Simulation summary

Ba2MnO6Ta(001) surface in I4/mmm, no. 139, top layer MnTaO4, then O, from the bulk band edges by r²SCAN+U => ionization energy 5.62 eV
Bi2OSr4(101) surface in I4/mmm, no. 139, top layer Sr, then Bi, from the bulk band edges by r²SCAN+rVV10 => ionization energy 2.86 eV
Cl11CsHg5(110) surface in C2/m, no. 12, top layer Cl, then Hg (out of HgCl) and Cl, from the bulk band edges by DFT-HSE06 => ionization energy 8.09 eV
Ag2GaBS4 in I-4, (101) surface, ending in S over B, from the bulk band edges by DFT-HSE06 => ionization energy 6.60 eV
silicon(IV) selenide (SiSe2) in P21/c, no. 14, (110) surface, top layer Se, then Se and SiSe2, from the bulk band edges by DFT-HSE06 => ionization energy 6.76 eV
barium metavanadate (BaV2O6) in C2/m, no. 12, (20-1) surface, top layer O, then V, from the bulk band edges by DFT-r2SCAN => ionization energy 8.62 eV
O9YZr4(10-1) surface in P1, no. 1, top layer 4 O, then Zr, from the bulk band edges by DFT-HSE06 => ionization energy 2.95 eV
zirconium triselenide (ZrSe3) in P21/m, no. 11, (10-1) surface, top layer half a plane of Se, then Zr, half a plane of Se and Se, from the bulk band edges by r²SCAN+rVV10 => ionization energy 5.26 eV